Simulation summary

| compound | space group | case | method | remark | result |
|---|---|---|---|---|---|
| sinoite (Si2N2O) | - | B–F complex (B_Si–F_O), charge 0 | r2SCAN | - | atoms-in-molecules (AIM) charge of one nitrogen atom 1.9 Å from the defect's center -2.26 e; average Bader charge of 2 N atoms 2.0 Å from the defect center -2.26 e; atoms-in-molecules (AIM) charge of one silicon atom 2.7 Å from the defect's center 3.13 e; atoms-in-molecules (AIM) charge of one silicon atom 2.9 Å from the defect's center 3.13 e; average Bader charge of 2 Si atoms 3.1 Å from the defect center 3.12 e; atoms-in-molecules (AIM) charge of one silicon atom 3.2 Å from the defect's center 3.12 e |
| beta-Si3N4 | P6_3/m, #176 | C–Ti complex (C_N–Ti_Si), charge -1, on the N site with 3 Si at 1.73 to 1.74 Å | r2SCAN | - | average Bader charge of 3 N atoms 2.3 Å from the defect center -2.11 e; average Bader charge of 2 Si atoms 2.4 Å from the defect center 3.02 e; atoms-in-molecules (AIM) charge of one silicon atom 3.0 Å from the defect's center 3.09 e; average Bader charge of 2 Si atoms 3.1 Å from the defect center 3.09 e; average Bader charge of 2 N atoms 3.1 Å from the defect center -2.32 e; average Bader charge of 2 N atoms 3.5 Å from the defect center -2.32 e |
| wurtzite GaN | P6_3mc, #186 | As–H complex (As_N–H_i), charge -1, atom: N with 4 Ga at 1.91 to 1.99 Å, 2.4 Å from the defect | r2SCAN | - | ground-state Bader charge of N -1.62 e; Bader charge difference Δq of N (defective minus pristine crystal) -0.01 e |
| Ir | Fm-3m, #225 | N_i diffusion, at the highest saddle for diffusion in three dimensions, N next to 3 Ir | r2SCAN | - | N Bader charge -0.84 e; volume of the N atom's Bader basin 6.8 Å³ |
| pristine ruthenium (0001) substrate | - | N atom (in NH2; bonded to 2 H, and to 2 Ru of the surface; one of 2 alike) of the adsorbed product of the step N2H4 → NH2* + NH2* (N2H4 dissociates at its N-N bond), coverage 0.99 per nm² | r2SCAN on r2SCAN+rVV10 geometries | the product may have lower forms | Bader charge on N in the ground state -1.15 e; q_Bader(N) with the core hole (hole charge included) -1.24 e; increase in the adsorbate's Bader electron population with the core hole (an overestimate of the charge transfer) 0.62 |
| α-cristobalite SiO2(101) with 4.9 single silanols per nm² | - | N atom (in C12H33N4Ti; bonded to H, 2 C and Ti) of reacted Ti(NEtMe)4 (turned into C12H33N4Ti (with H from the slab, on O)), coverage 0.61 per nm² | r2SCAN on r2SCAN+rVV10 geometries | other products may be lower | Bader charge on N in the ground state -1.17 e; q_Bader(N) with the core hole (hole charge included) -1.20 e; increase in the adsorbate's Bader electron population with the core hole (an overestimate of the charge transfer) 0.07 |
| amorphous Al2O3 with a surface OH density of 7.2 nm⁻² | - | N atom (in C8H25MoN4; bonded to 2 C and Mo; accepting an H bond from O) of reacted Mo(NMe2)4 (turned into C8H25MoN4 (with H from the slab, on O)), coverage 0.90 per nm² | r2SCAN on r2SCAN+rVV10 geometries | one small patch, and a learned potential made the glass; the surface is metastable, as it has a lower form; other products may be lower | Bader charge on N in the ground state -1.21 e; q_Bader(N) with the core hole (hole charge included) -1.16 e; increase in the adsorbate's Bader electron population with the core hole (an overestimate of the charge transfer) 0.11 |
| bare Ge(100) in the p(2×2) buckled-dimer reconstruction | - | N atom (bonded to 2 H and C, and to Ge of the surface) of intact adsorbed aniline, coverage 0.78 per nm² | r2SCAN on r2SCAN+rVV10 geometries | - | Bader charge on N in the ground state -1.29 e; q_Bader(N) with the core hole (hole charge included) -1.29 e; increase in the adsorbate's Bader electron population with the core hole (an overestimate of the charge transfer) 0.29 |